r2SCAN run on Cs4F10W (No. 79) finished: principal component of the electric field gradient at the cesium site = 8.29 ×10²¹ V/m², electric field gradient asymmetry η at the cesium nucleus = 0.65, absolute value of eQV_zz/h at the cesium nucleus = 0.687 MHz, position of the highest-frequency peak in the cesium NQR spectrum = 0.141 MHz, principal component of the electric field gradient at the tungsten site = 22.3 ×10²¹ V/m², electric field gradient asymmetry η at the tungsten nucleus = 0.00
r2SCAN run on CaP2Rh2 (No. 154) finished: principal component of the electric field gradient at the calcium site = -1.70 ×10²¹ V/m², electric field gradient asymmetry η at the calcium nucleus = 0.42, absolute value of eQV_zz/h at the calcium nucleus = 1.68 MHz, position of the highest-frequency peak in the calcium NQR spectrum = 0.354 MHz, principal component of the electric field gradient at the phosphorus site = -3.03 ×10²¹ V/m², electric field gradient asymmetry η at the phosphorus nucleus = 0.46
r2SCAN run on CuS2V (No. 160) finished: principal component of the electric field gradient at the copper site = -5.63 ×10²¹ V/m², electric field gradient asymmetry η at the copper nucleus = 0.04, absolute value of eQV_zz/h at the copper nucleus = 29.9 MHz, position of the highest-frequency peak in the copper NQR spectrum = 15.0 MHz, principal component of the electric field gradient at the vanadium site = 3.00 ×10²¹ V/m², electric field gradient asymmetry η at the vanadium nucleus = 0.54
r2SCAN+rVV10 run on NH4Eu(SO4)2 (P21/c) finished: principal component of the electric field gradient at the nitrogen site = 0.40 ×10²¹ V/m², electric field gradient asymmetry η at the nitrogen nucleus = 0.76, absolute value of eQV_zz/h at the nitrogen nucleus = 0.196 MHz, position of the highest-frequency peak in the nitrogen NQR spectrum = 0.184 MHz
r2SCAN run on FeHf2Zn (No. 123) finished: principal component of the electric field gradient at the zinc site = -0.06 ×10²¹ V/m², electric field gradient asymmetry η at the zinc nucleus = 0.00, absolute value of eQV_zz/h at the zinc nucleus = 0.172 MHz, position of the highest-frequency peak in the zinc NQR spectrum = 0.052 MHz
r2SCAN+rVV10 run on BaCd2Cs2S4 (No. 12) finished: principal component of the electric field gradient at the cesium site = -1.04 ×10²¹ V/m², electric field gradient asymmetry η at the cesium nucleus = 0.92, absolute value of eQV_zz/h at the cesium nucleus = 0.087 MHz, position of the highest-frequency peak in the cesium NQR spectrum = 0.017 MHz, principal component of the electric field gradient at the barium site = 13.0 ×10²¹ V/m², electric field gradient asymmetry η at the barium nucleus = 0.09
r2SCAN run on Sr2Co2Ge2N (C2/m) finished: principal component of the electric field gradient at the strontium site = -1.59 ×10²¹ V/m², electric field gradient asymmetry η at the strontium nucleus = 0.83, absolute value of eQV_zz/h at the strontium nucleus = 11.7 MHz, position of the highest-frequency peak in the strontium NQR spectrum = 1.84 MHz, principal component of the electric field gradient at the cobalt site = -3.61 ×10²¹ V/m², electric field gradient asymmetry η at the cobalt nucleus = 0.99
r2SCAN run on MnNdSi (No. 129) finished: principal component of the electric field gradient at the manganese site = -0.46 ×10²¹ V/m², electric field gradient asymmetry η at the manganese nucleus = 0.00, absolute value of eQV_zz/h at the manganese nucleus = 3.69 MHz, position of the highest-frequency peak in the manganese NQR spectrum = 1.11 MHz, principal component of the electric field gradient at the silicon site = 0.99 ×10²¹ V/m², electric field gradient asymmetry η at the silicon nucleus = 0.11
r2SCAN run on VNi2P2 (P-3m1) finished: principal component of the electric field gradient at the vanadium site = -3.77 ×10²¹ V/m², electric field gradient asymmetry η at the vanadium nucleus = 0.06, absolute value of eQV_zz/h at the vanadium nucleus = 4.74 MHz, position of the highest-frequency peak in the vanadium NQR spectrum = 1.01 MHz, principal component of the electric field gradient at the nickel site = 1.95 ×10²¹ V/m², electric field gradient asymmetry η at the nickel nucleus = 0.24
r2SCAN+rVV10 run on AgBaLaSe3 (No. 63) finished: principal component of the electric field gradient at the lanthanum site = 3.12 ×10²¹ V/m², electric field gradient asymmetry η at the lanthanum nucleus = 0.24, absolute value of eQV_zz/h at the lanthanum nucleus = 15.5 MHz, position of the highest-frequency peak in the lanthanum NQR spectrum = 3.31 MHz
r2SCAN run on PtS4Se3Y8 (No. 166) finished: principal component of the electric field gradient at the selenium site = -3.89 ×10²¹ V/m², electric field gradient asymmetry η at the selenium nucleus = 0.75
r2SCAN run on IO6Pa (No. 148) finished: principal component of the electric field gradient at the oxygen site = 14.5 ×10²¹ V/m², electric field gradient asymmetry η at the oxygen nucleus = 0.04, absolute value of eQV_zz/h at the oxygen nucleus = 8.96 MHz, position of the highest-frequency peak in the oxygen NQR spectrum = 2.69 MHz